DFT results

K4AgCl5(100) slab [I4, tetragonal], 19.1 Å thick film by HSE -> calculated Eg (direct) 4.771 eV
NbSe2IBr [P-1, triclinic], isolated sheet, 2 monolayers by HSE06+D3(BJ) -> calculated Eg (direct) 1.954 eV
Na2CdSTe(11-20) slab [P3m1, trigonal], 9.1 Å thick film by HSE -> calculated Eg (direct) 2.611 eV
Mg2Cd3Se2Te3 [I-4m2, tetragonal] by WC -> calculated Eg (direct) 1.143 eV